YCoSi2 (space group Cmcm); DFT-PBEsol; D(E) averaged from about 0.2 eV below to about 0.2 eV above EF 0.490 states/eV per atom
ScYN2 (space group Cmmm); DFT (r2SCAN); calculated min. direct gap 0.613 eV
ordered YTe0.5S0.5 (space group R3m); r2SCAN+SOC; mean magnitude of the group velocity on the Fermi surface 3.224 10⁵ m/s
NaBaScWO6 (space group F-43m); DFT-PBEsol (remark: doubtful); electron effective mass 0.59 m₀
chalcopyrite-type LiPN2; GW (G₀W₀@PBE); calculated min. direct gap 6.178 eV
Ga2SiSe (space group I-42d), +1% biaxial strain in the (100) plane, other dimensions held; DFT-PBEsol (remark: doubtful); total (electronic + ionic) dielectric constant 16.8
Rb2AuCuSe2 (space group C2/m), [001] axis strained uniaxially by -2%; SevenNet-0 (machine-learned potential); E(ε) − E(0) 1.149 meV/atom; uniaxial stress (tension positive) -0.523 GPa
Sc2C (space group P-3m1); DFT (LDA); lowest zone-center optical phonon frequency (negative if imaginary) 214.9 cm⁻¹
Li2AlGaI8 (space group C2); LMBJ; electron effective mass 1.52 m₀
Zn4SSeTe2 (space group Cm), -3% uniaxial strain along [010]; hybrid DFT (HSE06) (remark: without LO-TO splitting); maximum zone-center phonon frequency (no LO-TO splitting) 295 cm⁻¹
Ca2Pt2Ga (space group C2/m); DFT (r2SCAN); lattice parameter along the a axis 7.060 angstrom; lattice constant b 8.872 angstrom; c lattice constant 4.198 angstrom; calculated density 8.493 g/cm³; mean nearest-neighbour distance 2.750 angstrom; average nearest-neighbor distance around Pt (CN = 10) 2.912 angstrom
BeCdO2 (space group I-42d), at a pressure of 3 GPa; G0W0+BSE; refractive index at λ = 589 nm from the Bethe–Salpeter equation 2.125
RbCs3KF5 (space group Cm); DFT (r2SCAN); average nearest-neighbor distance around K (CN = 6) 2.759 angstrom; average nearest-neighbor distance around Cs (CN = 6) 2.973 angstrom
ScAsS2 (space group C2/c); DFT (r2SCAN); calculated density 3.456 g/cm³; mean nearest-neighbour distance 2.509 angstrom; lattice parameter along the a axis 15.82 angstrom; lattice constant b 3.628 angstrom; c lattice constant 6.217 angstrom; lattice angle β of the conventional cell 97.68 deg
Pb5SnS6 (space group P-3m1); PET-MAD-S 1.6 (machine-learned potential); formation energy -0.66 eV per atom
Y2Cu2In (space group Immm); DFT-PBEsol (remark: without LO-TO splitting); maximum zone-center phonon frequency (no LO-TO splitting) 204 cm⁻¹